Simulation summary

r2SCAN predicts that the 193Ir Mössbauer spectrum of Sc3IrCu2 (P-3m1) has an Ir isomer shift relative to Ir metal of 2.21 mm/s. r2SCAN gives the 193Ir Mössbauer spectrum of intermetallic LaIr (Pnma) an Ir isomer shift relative to Ir metal of 2.17 mm/s. r2SCAN predicts that the 193Ir Mössbauer spectrum of RhIrGaAl (F-43m) has an Ir isomer shift relative to Ir metal of -0.73 mm/s and a ΔEQ(Ir) of 0.00 mm/s. r2SCAN predicts that the 193Ir Mössbauer spectrum of intermetallic Ru3Ir (Pmmn) has an Ir isomer shift relative to Ir metal of 1.09 mm/s. r2SCAN gives the 193Ir Mössbauer spectrum of TiNiIrAl (F-43m) an Ir isomer shift relative to Ir metal of 1.39 mm/s. r2SCAN gives the 193Ir Mössbauer spectrum of iridium indium boride Ir2InB2 (Fddd) an Ir isomer shift relative to Ir metal of 0.64 mm/s. r2SCAN gives the 193Ir Mössbauer spectrum of intermetallic Ti2IrGa (F-43m) an Ir isomer shift relative to Ir metal of 0.39 mm/s and a ΔEQ(Ir) of 0.00 mm/s. r2SCAN predicts that the 193Ir Mössbauer spectrum of intermetallic Ba3IrZn2 (Pnma) has an Ir isomer shift relative to Ir metal of 1.46 mm/s. r2SCAN gives the 193Ir Mössbauer spectrum of intermetallic ZrRhIr2 (P4/mmm) an Ir isomer shift relative to Ir metal of 0.82 mm/s. r2SCAN predicts that the 193Ir Mössbauer spectrum of magnesium iridium germanide MgIr2Ge (Cmcm) has an Ir isomer shift relative to Ir metal of -0.75 mm/s. r2SCAN predicts that the 193Ir Mössbauer spectrum of KBa3IrO6 (R-3c) has an Ir isomer shift relative to Ir metal of -0.14 mm/s. r2SCAN gives the 193Ir Mössbauer spectrum of intermetallic La5Ir2In2 (Cmce) an Ir isomer shift relative to Ir metal of 2.50 mm/s. r2SCAN gives the 193Ir Mössbauer spectrum of HgCrIrO6 (C2) an Ir isomer shift relative to Ir metal of 0.57 mm/s. r2SCAN gives the 193Ir Mössbauer spectrum of NaLi2IrCl6 (R3) an Ir isomer shift relative to Ir metal of -2.11 mm/s. r2SCAN predicts that the 193Ir Mössbauer spectrum of IrCuZn (P3m1) has an Ir isomer shift relative to Ir metal of 0.05 mm/s. r2SCAN gives the 193Ir Mössbauer spectrum of intermetallic Mg4NiIr (P4/mmm) an Ir isomer shift relative to Ir metal of -0.19 mm/s. r2SCAN gives the 193Ir Mössbauer spectrum of calcium rhodium iridium oxide CaRhIrO6 (P-31c) an Ir isomer shift relative to Ir metal of 0.58 mm/s. r2SCAN predicts that the 193Ir Mössbauer spectrum of intermetallic MgHfRuIr (F-43m) has an Ir isomer shift relative to Ir metal of 0.76 mm/s and a ΔEQ(Ir) of 0.00 mm/s. r2SCAN gives the 193Ir Mössbauer spectrum of intermetallic Nb6IrGa (Pm-3) an Ir isomer shift relative to Ir metal of 1.75 mm/s and a ΔEQ(Ir) of 0.00 mm/s. r2SCAN gives the 193Ir Mössbauer spectrum of Fe2Co2NiIrAl2 (P-4m2) an Ir isomer shift relative to Ir metal of 0.54 mm/s. r2SCAN gives the 193Ir Mössbauer spectrum of intermetallic MnRhIrPt (Pmmm) an Ir isomer shift relative to Ir metal of 0.27 mm/s. r2SCAN gives the 193Ir Mössbauer spectrum of Sr5Ir (Pmma) an Ir isomer shift relative to Ir metal of 1.95 mm/s. r2SCAN gives the 193Ir Mössbauer spectrum of Ti2Mn2CoIrGe2 (P-4m2) an Ir isomer shift relative to Ir metal of 0.26 mm/s. r²SCAN+rVV10 gives the 193Ir Mössbauer spectrum of iridium(III) iodide (R-3) an Ir isomer shift relative to Ir metal of -1.47 mm/s. r2SCAN predicts that the 193Ir Mössbauer spectrum of Y5Ir2In4 (Pbam) has an Ir isomer shift relative to Ir metal of 1.63 mm/s. r2SCAN gives the 193Ir Mössbauer spectrum of intermetallic Nb2Mn3Ir (P6_3/mmc) an Ir isomer shift relative to Ir metal of 1.78 mm/s. r2SCAN gives the 193Ir Mössbauer spectrum of Ba2IrZn (Amm2) an Ir isomer shift relative to Ir metal of 1.53 mm/s. r2SCAN gives the 193Ir Mössbauer spectrum of Gd2YIrAu2In3 (Amm2) an Ir isomer shift relative to Ir metal of 0.38 mm/s. r2SCAN predicts that the 193Ir Mössbauer spectrum of intermetallic Ni2IrSn4 (R-3m) has an Ir isomer shift relative to Ir metal of 0.01 mm/s. r2SCAN gives the 193Ir Mössbauer spectrum of intermetallic Zr2IrGa3 (Cm) an Ir isomer shift relative to Ir metal of 0.57 mm/s. r²SCAN+rVV10 gives the 193Ir Mössbauer spectrum of La8Ir3PTe4 (R-3m) an Ir isomer shift relative to Ir metal of 3.62 mm/s. r2SCAN predicts that the 193Ir Mössbauer spectrum of sodium protactinium iridium oxide Na2PaIrO6 (C2/m) has an Ir isomer shift relative to Ir metal of -0.12 mm/s.